We ran r²SCAN on V_O near the Al2O3/GaN(0001) interface (2.7 Å into the amorphous Al2O3 from interface 1, the Ga face, (0001), of GaN against Al2O3, total charge +2, reaction: H in the O vacancy + H on a nearby anion → the vacancy + H2) (remark: one path at one site in one model; not checked against measurements) and found that its forward barrier is 0.16 eV, its reverse barrier is 0.61 eV and its reaction energy (final less initial state) is -0.45 eV.

When Sc(N(CH3)2)3 adsorbed on Al/Sc-terminated Al3Sc(111) precovered with 10.3 Sc per nm² (slab area 2.03 × 10⁻¹⁴ cm² per cell) is calculated with r2SCAN+rVV10//rev-vdW-DF2 (remark: the same calculation in rev-vdW-DF2 missed its lab check on clean surfaces; may include the slab's own magnetism), the adsorption energy (negative if bound) is -4.98 eV and the change in adsorption energy from the clean surface (positive if weaker) is -2.05 eV.

We ran HISS on a Si dangling bond (backed by one Ge, one O and one Si) with As in place of the Si near the interface of HfO2/SiO2 on Si0.5Ge0.5(001) strained to Si (0.6 Å into the Si0.5Ge0.5 from interface 1, its upper (001) face against SiO2) (remark: one site in one model; shallow levels aren't counted) and found that its stable charge across the gap of Si0.5Ge0.5 is 0.00 e.

We ran r2SCAN+rVV10 on the 7-cation-layer α-Al2O3(0001) slab (corundum, R-3c) in vacuum (clean 2×2 slab cell, 1 Sc replacing Al per 78 Å² cell, dopants one cation layer below the surface, indices w.r.t. the 4.8 × 4.8 × 13.0 Å cell) (remark: this method missed its lab check) and found that its segregation energy from the film's middle (negative if favorable) is -0.120 eV per Sc.

When Cu on Ga's site in zinc-blende GaSb (space group F-43m) (charge -2, no free-carrier scattering, 1e20 defects/cm³) is calculated with PBEsol (partly with r2SCAN force constants) + T-matrix and Boltzmann transport (remark: the same calculation in r2SCAN missed its lab check on dopants that give free carriers; the defect's scattering is probably a little low; the host's gap nearly or wholly closes in this functional), the lattice thermal conductivity at 200 K is 36.8 W/(m K), the lattice thermal conductivity at 400 K is 17.7 W/(m K) and the lattice thermal conductivity at 600 K is 10.9 W/(m K).

When the La(Hf)–H(i) center in hafnon (HfSiO4) (charge -1, spin 1/2, about C1 symmetry, nucleus: Si with 4 O at 1.62 to 1.64 Å, 1.87 Å from the atom with the most spin) is calculated with r2SCAN on HSE06 geometries (remark: this charge is never the stable one; the isotropic part lacks core polarization), the isotropic ²⁹Si hyperfine coupling a is 28.7 MHz and the axial ²⁹Si hyperfine coupling b (A∥ = a + 2b) is -1.32 MHz.

We ran HSE on the Mg(Ga)–Si(Ga) center in monoclinic Ga2O3 (charge +1, spin 1/2, on the Ga site with 4 O at a mean 1.84 Å and the Ga site with 6 O at a mean 2.00 Å, about C1 symmetry, nucleus: Ga with 4 O at 1.83 to 1.87 Å, 4.36 Å from the atom with the most spin) (remark: the isotropic part lacks core polarization) and found that its principal ⁶⁹Ga hyperfine value (smallest in size) is -3.05 MHz, its principal ⁶⁹Ga hyperfine value (middle in size) is -6.94 MHz and its principal ⁶⁹Ga hyperfine value (largest in size) is -7.36 MHz.

When a C vacancy near the interface of Al2O3 on the (0001) face of 4H-SiC (5.9 Å into the 4H-SiC from interface 2, the C face, (000-1), of 4H-SiC against Al2O3, at a site bonded to 4 Si, Fermi level at the VBM of 4H-SiC, against graphite) is calculated with HSE (remark: one site in one model; not checked against measurements), the formation energy (charge +2) is 1.58 eV, the formation energy (charge +1) is 3.16 eV, the formation energy (charge 0) is 4.83 eV, the formation energy (charge -1) is 7.68 eV and the formation energy (charge -2) is 10.46 eV.

When a Zn atom (bonded to 5 O; 2.41 Å from the defect) at interstitial H (charge -1; as a hydroxyl; nearest metals Zn at 2.4 Å, Ga at 2.4 Å, In at 2.6 Å, In at 2.8 Å and Zn at 3.0 Å) in amorphous In-Ga-Zn oxide (In:Ga:Zn = 2:1:3) is calculated with r²SCAN (remark: not checked against measurements; a learned potential made the glass; metals trap two of the electrons, and in HSE06 such forms are almost never as stable as charge +1; without the cell's charged background, about 0.2 eV higher per unit of positive charge; with the core hole its sign may differ), the initial-state Zn 1s binding-energy shift (relative to its element's mean in the defect-free film) is -0.09 eV and the initial-state Zn 1s binding-energy shift (relative to the same atom without the defect) is -0.23 eV.

When Gd(Al) in ordered Ga0.5Al0.5Sb (space group P-4m2) (ordered alloy, chemical potentials referenced to the elemental phases) is calculated with HSE (remark: the guest's 4f shell is frozen; not checked against measurements), the formation energy with Fermi level in mid gap is 0.30 eV, the most stable charge with Fermi level in mid gap is 0.00 e and the formation energy with Fermi level at valence band top (charge 0) is 0.30 eV.

When a 90° ferroelectric domain wall lying in the (011) plane of Pca2_1 Hf0.5Zr0.5O2 in the head-to-tail configuration (a twin that exchanges b and c, by the operation (a,c,-b), cations ordered in planes that alternate along a) is calculated with r²SCAN (remark: not checked against measurements), the wall energy is 593 mJ/m², the barrier for the whole wall to move one step (with oxygen staying in its cation tetrahedron) is 96.6 mJ/m² and the change in polarization across the wall (with oxygen staying in its cation tetrahedron) is 73.6 μC/cm².

When the removal of one surface atom as InCl(g) on initially bare In0.5Ga0.5As(110), after adsorbing 4.1 Cl per nm² (1.46 nm² cell) is calculated with r2SCAN+rVV10 (remark: not checked against measurements; a rebuilt layer, which a real surface needn't reach; an upper bound; the alloy is an ordered stand-in), the removal energy (at the easiest site found, with any ligands taken from the surface) is 2.92 eV.

We ran ωB97M-V//ωB97X-D3(BJ) on the gas-phase ligand exchange TiHCpCl2 + SiH4 → TiH2CpCl + SiH3Cl (remark: not checked against measurements; the saddle lies below the separated products) and found that its activation enthalpy at 298 K (from separated reactants, singlet path) is 89.8 kJ/mol.

We ran harmonic transition-state theory on RPBE//rev-vdW-DF2 on the reaction CH3CH(CH3)OH* → CH3C(CH3)OH* + H* on Ir(111) precovered with 1.9 (MeCp) per nm² (1.61 nm² cell) (remark: any barrier to entering the layer is left out; may be too fast, as any rise to the separated fragments isn't counted) and found that its log10 of the reaction probability per collision from the gas (300 °C, if the layer doesn't block it) is -15.1.

When the reaction Sn(C2H5)2* + F* + Zn(C2H5)2(g) → Sn(C2H5)3* + ZnF(C2H5)(g) at a top Sn atom (originally bonded to 6 F) on SnF4(001) facet (periodic surface cell, 1.65 nm² in area) is calculated with r2SCAN+rVV10 (remark: not checked against measurements; a state may be metastable), the reaction energy of the ligand's uptake is 0.84 eV.

We ran HSE06 on r2SCAN geometries on an O atom (bonded to 3 In at 2.08 to 2.26 Å) in amorphous 3:2:1 indium-gallium-zinc oxide (defect-free quenched configuration #7) (remark: such values missed their lab check; a learned potential made the glass) and found that its quadrupole coupling C_Q of ¹⁷O is 5.93 MHz.

When an N vacancy near the interface of SiO2 on Si3N4 (model 2) (interface 2, depth 0.4 Å into a-SiO2, first shell of 3 Si, Fermi energy at the a-Si3N4 VBM, molecular N2 as reference) is calculated with r²SCAN (remark: one site in one model; the defect moves or rebonds away from this site; not checked against measurements), the formation energy (charge 0) is 3.87 eV and the formation energy (charge -1) is 5.19 eV.

We ran r2SCAN+rVV10 on the reaction O-SiH2(SiH3)* + O3 → O-SiH(SiH3)(OOOH)* (oxidant's insertion; following O-H* + Si3H8 → O-SiH2(SiH3)* + SiH4; the grafted Si is bonded to one O of the surface) on α-cristobalite SiO2(101) terminated by 4.9 non-geminal single silanol groups per nm² (slab model with a 1.63 nm² lateral cell) and found that its zero-point correction to the activation barrier (from the adsorbed state) is -0.07 eV, its zero-point correction to the transition-state energy (relative to the separated reactants) is -0.04 eV, its zero-point correction to the adsorption energy before reaction is 0.04 eV and its zero-point correction to the reaction energy (from the separated reactants to the product) is 0.19 eV.

We ran G0W0@ωB97X-D3(BJ)//ωB97X-D3(BJ) on gaseous Ni(CO)(N2) (name: carbonyl(dinitrogen)nickel) (remark: not checked against measurements) and found that its binding energy of occupied level 7 (counted from the highest, with levels of like energy grouped) is 17.1 eV, its binding energy of occupied level 8 (counted from the highest, with levels of like energy grouped) is 18.9 eV, its binding energy of occupied level 9 (counted from the highest, with levels of like energy grouped) is 20.4 eV, its binding energy of occupied level 10 (counted from the highest, with levels of like energy grouped) is 34.7 eV and its binding energy of occupied level 11 (counted from the highest, with levels of like energy grouped) is 35.3 eV.

When an O vacancy with added H near the interface of HfO2 on Ge(001) (0.4 Å into the amorphous HfO2 from interface 1, the upper (001) face of Ge against HfO2) is calculated with r²SCAN (remark: one site in one model; the passivant doesn't stay bonded at the defect; this method missed its lab check), the O-H bond length (charge state +1) is 0.982 Å, the harmonic O-H stretch wavenumber (charge state +1) is 3390 cm-1, the anharmonic O-H stretch wavenumber (charge state +1) is 3099 cm-1, the harmonic O-D stretch wavenumber (charge state +1) is 2468 cm-1 and the anharmonic O-D stretch wavenumber (charge state +1) is 2316 cm-1.

When the F-43m phase of AlSb with Te-for-Sb substitution at 6.25% of the Sb positions (doping level 1.1×10²¹ cm⁻³) (without spin-orbit coupling, r2SCAN+rVV10 cell size and shape kept as before doping, periodically spaced neutral dopants) is calculated with HSE06 on r2SCAN geometries (remark: this method missed its lab check), the computed change in the band gap on doping (between the host-like band edges) is -0.008 eV.

We ran ωB97M-V/SMD//B3LYP-D4 with no outer waters on the aqueous conversion of [Ge(C2H4O2)(OH)(H2O)]⁺ (distorted trigonal pyramidal, singlet, ligand bound by 1 carboxyl O, protonated at carboxyl O) to [Ge(C2H4O2)(OH)(H2O)2]⁺ (seesaw, singlet, ligand bound by 1 carboxyl O, protonated at carboxyl O) (balanced by liquid water; ligand, in any protonation state: acetate) (remark: not checked against measurements) and found that its standard Gibbs energy change at 25 °C is 12.2 kJ/mol.

When the gas-phase dissociation AcOtBu → (CH3)3COC(O)CH2 + H (parent molecule: tert-butyl acetate) is calculated with CCSD(T)//ωB97X-D3(BJ) (remark: not checked against measurements), the bond dissociation energy at 0 K is 4.20 eV.

We ran r2SCAN ΔSCF on r2SCAN+rVV10 geometries on an O atom (bonded to C, and to Zr of the surface) of intact adsorbed RuCpEt(CO)2 on hydroxylated monoclinic ZrO2(-111), with 4.5 bridging OH per nm² (coverage 0.75 per nm²) (remark: its lab check passed, but had no case like this) and found that its core-level O 1s binding energy (from the vacuum level of the adsorbate-free surface, calibrated to one measured line) is 538.55 eV, its core-level O 1s binding-energy shift (relative to the substrate's own line) is 3.89 eV, its initial-state part of the O 1s shift (relative to the substrate's own line) is 3.08 eV and its final-state (screening) part of the O 1s shift (relative to the substrate's own line) is 0.81 eV.